Computed values

r²SCAN gives Al migration by the interstitial mechanism in TiSi in Pnma (axes b < c < a) a magnetic moment of Al (at the transition state) of 0 μB, a relaxation volume (at the transition state) of 25.8 Å³, a shortest Al-Si distance (at the transition state) of 2.40 Å and a shortest Al-Ti distance (at the transition state) of 2.58 Å.